{"compound": "methylated amorphous SiO2 (a model of SiOCH), with 2.8 Si-CH3 and 1.4 OH per nm²", "system": "MoO2Cl2 adsorbed on a full inhibitor layer of acetylacetone (enol) (bound by Hacac + OH* → C5H7O2* + H2O; 0.7 per nm²), 1.45 nm² cell", "method": "transition-state theory on ωB97M-V//r²SCAN+rVV10", "remark": "not checked against measurements; one patch of a glass that a learned potential made; the slab may have a lower form; with estimated vibrations", "log10 of the rate constant of molecular desorption in s⁻¹ (250 °C)": 12.9}
{"compound": "amorphous form of InGaZnO4", "system": "Ga atom (neighbours O at 1.83, 1.85, 1.85 and 1.94 Å; nearest metal Zn at 2.86 Å; 4.21 Å from the defect) at an O vacancy holding two H (charge +1; as H2; the missing O was bonded to 2 In and 1 Ga; nearest metals In at 2.1 Å, Ga at 2.3 Å, In at 3.0 Å, Ga at 3.7 Å and Ga at 3.8 Å)", "method": "r²SCAN", "remark": "a learned potential made the glass; it may ionize in a larger cell; this form is never the stable one in HSE06", "net s spin on the atom (in its PAW sphere) [electrons]": 0.006, "net p spin on the atom (in its PAW sphere) [electrons]": 0.003, "net d spin on the atom (in its PAW sphere) [electrons]": 0.000}